Computed values

As measured, Co0.25Ni0.75 (alloy, fcc, Fm-3m) has a saturation moment per atom of 0.876 μB (298 K).
Task: estimate the DFT-PBE result for L12 Ni3Co (space group #221).
Answer: magnetic moment 0.9 μB per atom